formula	space group	functional	formation energy per atom [eV/atom]
orthorhombic WMo	No. 40	GGA-PBEsol	0.10